We ran DFT-r2SCAN on CaGaN in P4/nmm, no. 129 and found that its formation energy is -0.86 eV atom⁻¹.

We ran DFT-r2SCAN on ThPd in Pnma, no. 62 and found that its formation energy is -0.77 eV atom⁻¹.

We ran r2SCAN+rVV10 on Y4Te7 in P-42m and found that its formation energy is -1.50 eV atom⁻¹.

We ran DFT-r2SCAN on NbFe6Ge6 in P6/mmm, no. 191 and found that its formation energy is -0.11 eV atom⁻¹.

We ran DFT-HSE06 on LaP7 in P2_1/c, no. 14 and found that its formation energy is -0.53 eV atom⁻¹.

We ran r2SCAN+rVV10 on dipotassium pentafluoroaluminate in P4/mmm, no. 123 and found that its formation energy is -3.57 eV atom⁻¹.

We ran r2SCAN+rVV10 on CaGeSe2 in R-3m, no. 166 and found that its formation energy is -1.18 eV atom⁻¹.

We ran r2SCAN+rVV10 on tetragonal scheelite bismuth vanadium tetraoxide and found that its formation energy is -2.17 eV atom⁻¹.

We ran DFT-r2SCAN on Y3Cu4Si4 in Immm and found that its formation energy is -0.68 eV atom⁻¹.

We ran DFT-r2SCAN on Ta6W3Re in P2_1/m, no. 11 and found that its formation energy is -0.17 eV atom⁻¹.

We ran DFT-r2SCAN on TiV2 in I4/mmm, no. 139 and found that its formation energy is -0.02 eV atom⁻¹.

When Ag3Ga3SiSe8 in P-4, no. 81 is calculated with DFT-HSE06, the formation energy is -0.57 eV atom⁻¹.